Calculated properties

## cubic Y3Au3Sb4 (space group I-43d)
r2SCAN meta-GGA results
remark: signs depend on the cell's orientation
r41 Pockels coefficient: -1.69 pm/V